4H-silicon carbide, Ca incorporated on the Si sublattice, 4H polytype, quasi-cubic (k) Si site, charge +1, 3 unpaired electrons, no free-carrier scattering, 1e20 defects/cm³, 300 K, relaxation-time approximation by PBEsol (partly with r2SCAN force constants) + T-matrix and Boltzmann transport (remark: the same calculation in r2SCAN missed its lab check on dopants that give free carriers; the defect's scattering is probably a little low; leaves out scattering by the defect's spin or reorientation; from a small supercell, whose images affect the defect strongly) => frequency up to which the spectral thermal conductivity integrates to 50% of κ_lat 2.6 THz, phonon MFP at 50% thermal conductivity accumulation 1000 nm